Simulation summary

DFT (PBEsol) predicts that YScPdZn (Amm2, #38) has a calculated energy gap of 0.0 eV.
evGW0@PBEsol predicts that Si5GeP6 (Cm, #8) has a calculated energy gap of 1.0 eV.
HSE06 hybrid DFT predicts that ordered Ga0.5Al0.5P0.5Sb0.5 (P-4m2, #115) (at 3 GPa) has a calculated energy gap of 1.1 eV.
DFT (PBEsol) predicts that NiPbO3 (R-3, #148) (remark: doubtful: two programs disagree under PBEsol) has a calculated energy gap of 0.8 eV.